DFT results

According to DFT-LDA, Li4PCl (space group R-3m, No. 166) (ε_biax = -1% in the (0001) plane) has an energy relative to the unstrained cell of 0.949 meV/atom and a mean in-plane stress, positive in tension of -0.900 GPa.
At the DFT (PBE) level, 19H-SiC (space group P3m1) (-1% biaxial strain in the (10-10) plane) shows an energy relative to the unstrained cell of 4.059 meV/atom and a mean in-plane stress, positive in tension of -5.525 GPa.
At the PET-OMAD-S (machine-learned potential) level, WMoO6 (space group Imma, No. 74) (under uniaxial strain of +3.6% in the [001] direction) shows an energy relative to the unstrained cell of 4.698 meV/atom and a uniaxial stress, positive in tension of 2.522 GPa.
At the EAM (force field) level, TiAl (space group P-6m2, No. 187) (ε_biax = -1% in the (0001) plane) shows an energy relative to the unstrained cell of 2.075 meV/atom and a mean in-plane stress, positive in tension of -2.048 GPa.
According to optB88-vdW, RbLiTa2O6 (space group Pmm2, No. 25) (+2% [100] uniaxial strain, lateral dimensions fixed) has an energy relative to the unstrained cell of 5.697 meV/atom and a uniaxial stress, positive in tension of 6.844 GPa.
According to Stillinger-Weber (force field), CdZn3S4 (space group Pm, No. 6) (ε_biax = -0.8% in the (100) plane) has an energy relative to the unstrained cell of 1.196 meV/atom and a mean in-plane stress, positive in tension of -1.127 GPa.
At the PET-MAD-S 1.6 (machine-learned potential) level, a nanosheet of Pb2SSe (biaxial in-plane strain ε = +2%) shows an energy relative to the unstrained cell of 7.334 meV/atom and a mean in-plane stress, positive in tension of 1.203 N/m.
According to PET-OMat-S (machine-learned potential), MnNiP (space group P-62m, No. 189) (ε_biax = +1.6% in the (11-20) plane) has an energy relative to the unstrained cell of 4.131 meV/atom and a mean in-plane stress, positive in tension of 3.455 GPa.
According to DFT (PBE), cubic perovskite SrTiO3 (under uniaxial strain of +2.4% in the [111] direction) has an energy relative to the unstrained cell of 5.395 meV/atom and a uniaxial stress, positive in tension of 6.204 GPa.
At the MACE-MPA-0 (machine-learned potential) level, TlGaSeTe (space group C2, No. 5) (applied [100]–[010] shear of +3.38%) shows an energy relative to the unstrained cell of 0.873 meV/atom and a shear stress of 0.260 GPa.
According to PET-OMat-S (machine-learned potential), Sr2MnCoO6 (space group P4/mmm, No. 123) (applied [100]–[001] shear of +1.8%) has an energy relative to the unstrained cell of 1.031 meV/atom and a shear stress of 1.572 GPa.
At the Stillinger-Weber (force field) level, Cd2ZnS2Se (space group Imm2, No. 44) (-3.6% [010] uniaxial strain, lateral dimensions fixed) shows an energy relative to the unstrained cell of 11.32 meV/atom and a uniaxial stress, positive in tension of -4.224 GPa.